HISS run on ZrTaTi2Si4 (zirconium tantalum titanium silicide) (Pm, no. 6) finished: calculated band gap = 0.00 eV
r²SCAN run on ZrHgSe2 (R3m) finished: E_f = -1.16 eV/atom
MACE-MPA-0+D3(BJ) (machine-learned potential) run on Cs2GeP2 (Ibam, no. 72) finished: E_f = -0.37 eV/atom
PET-OMAD-S (machine-learned potential) run on Pd-Ag compound PdAg7 (Fm-3m, no. 225) finished: lowest q = 0 optical phonon frequency ν_opt (minus sign if imaginary) = 85.21 1/cm
PET-MAD-S 1.6+D3(BJ) (machine-learned potential) run on TlAlSSe (Pm, no. 6) (remark: without LO-TO splitting) finished: highest-frequency Γ mode without LO–TO splitting = 443 1/cm
r2SCAN+rVV10 run on Sr2HgI4 (strontium mercury iodide) (R-3m, no. 166) finished: CBM effective mass = 0.82 m_0
PBEsol+D3 run on BaIn2Se2Te2 (Cccm, no. 66) finished: calculated band gap = 1.45 eV
HSE06 run on ordered Ba0.5Sr0.5CaGe (Pmn2_1, no. 31) finished: calculated minimum vertical band gap = 0.795 eV
PET-OMat-S (machine-learned potential) run on TaNi2As2 (tantalum nickel arsenide) (P-3m1, no. 164) finished: bulk elastic modulus = 153 GPa
PBEsol run on MgPb2SnSe4 (magnesium lead tin selenide) (C2/m, no. 12), at 3 GPa finished: lowest q = 0 optical phonon frequency ν_opt (minus sign if imaginary) = 51.94 1/cm
HSE06 run on Al2TaAsO8 (Cmmm, no. 65) finished: E_f = -2.47 eV/atom
r²SCAN run on La-Ni-In compound LaNi2In (R-3m, no. 166) finished: V/N = 20.1 Å3/atom